Simulation summary

When intermetallic RbYAg8 (space group C2/m) is calculated with DFT (PBE), the mean distance from the Rb site to its 20 nearest neighbours is 3.801 Å.